Calculated properties

Compound; System; Functional; Remark; Result
a-GaZnO (Ga:Zn = 2:1); O atom (bonded to 2 Ga and 1 Zn at 1.81 to 1.91 Å), defect-free, quenched sample 7; r2SCAN with semicore states; "such values missed their lab check; a learned potential made the glass"; NQCC C_Q for ¹⁷O 5.43 MHz
a-InGaO (In:Ga = 2:1); "O atom (bonded to 1 In and 2 Ga; 2.22 Å from the defect) at interstitial H (charge -1; as H on metal; nearest metals In at 1.8 Å, In at 2.0 Å, Ga at 2.4 Å, Ga at 3.3 Å and Ga at 3.6 Å)"; LAK on r2SCAN geometries; "such values missed their lab check; a learned potential made the glass; usually not the lowest form at this charge"; NQCC C_Q for ¹⁷O 4.42 MHz
amorphous InGaZnO4; "O atom (bonded to 2 In, 1 Ga and 1 Zn; 3.46 Å from the defect) at an O vacancy (charge +2; the missing O was bonded to 1 In, 1 Ga and 2 Zn; nearest metals Zn at 1.9 Å, Ga at 2.0 Å, Zn at 2.4 Å, In at 2.5 Å and Ga at 3.2 Å)"; r²SCAN; "such values missed their lab check; a learned potential made the glass"; "NQCC C_Q for ¹⁷O -1.43 MHz; asymmetry ηQ of the quadrupole coupling tensor 0.20"
amorphous In-Ga-Zn oxide (In:Ga:Zn = 2:1:3); "O atom (bonded to 4 Zn; 3.02 Å from the defect) at an O vacancy holding one H (charge +1; as H on metal; the missing O was bonded to 1 In, 1 Ga and 2 Zn; nearest metals Zn at 1.8 Å, Zn at 1.9 Å, In at 2.2 Å, Ga at 2.3 Å and Zn at 3.4 Å)"; LAK on r2SCAN geometries; "such values missed their lab check; a learned potential made the glass"; NQCC C_Q for ¹⁷O -2.31 MHz
a-In–Ga–Zn–O with cation ratio In:Ga:Zn = 2:3:1; "O atom (bonded to 1 In, 1 Ga and 1 Zn; 2.63 Å from the defect) at an O vacancy with one H 2.6 Å away (charge -1; as H on metal; the missing O was bonded to 3 In; the metals nearest to the vacant site are In at 1.5 Å, In at 2.0 Å, In at 2.3 Å, Ga at 3.1 Å and Zn at 3.2 Å)"; LAK on r2SCAN geometries; "such values missed their lab check; a learned potential made the glass; metals trap two of the electrons, and in HSE06 such forms are almost never as stable as charge +1"; NQCC C_Q for ¹⁷O 5.11 MHz
a-In–Ga–Zn–O with cation ratio In:Ga:Zn = 3:2:1; "O atom (bonded to 1 In, 1 Ga and 1 Zn; 2.70 Å from the defect) at an O vacancy holding one H (charge +1; as H on metal; the missing O was bonded to 1 In, 2 Ga and 1 Zn; nearest metals Ga at 1.8 Å, In at 2.0 Å, Ga at 2.6 Å, Zn at 3.1 Å and Ga at 3.2 Å)"; HSE06 on r2SCAN geometries; "such values missed their lab check; a learned potential made the glass"; NQCC C_Q for ¹⁷O 5.88 MHz
a-InZnO (In:Zn = 5:1); "O atom (bonded to 4 In; 2.95 Å from the defect) at an O vacancy holding one H (charge +1; as H on metal; the missing O was bonded to 3 In; nearest metals In at 2.0 Å, In at 2.3 Å, In at 2.3 Å, Zn at 3.0 Å and In at 3.4 Å)"; HSE06 on r2SCAN geometries; "such values missed their lab check; a learned potential made the glass"; NQCC C_Q for ¹⁷O -2.48 MHz
amorphous In-Ga oxide (In:Ga = 1:2); O atom (bonded to 3 In at 2.02 to 2.12 Å), defect-free, quenched sample 3; r2SCAN with semicore states; "such values missed their lab check; a learned potential made the glass"; NQCC C_Q for ¹⁷O 5.74 MHz
a-In–Ga–Zn–O with cation ratio In:Ga:Zn = 1:4:1; O atom (bonded to 1 In, 2 Ga and 1 Zn at 1.98 to 2.22 Å), defect-free, quenched sample 4; r2SCAN with semicore states; "such values missed their lab check; a learned potential made the glass"; NQCC C_Q for ¹⁷O 3.29 MHz